* α-SnO, Tl replacing Sn, dopant: Tl, 5%: r2SCAN+rVV10 average DOS within approximately ±0.4 eV of the Fermi level 0.071 states/eV per atom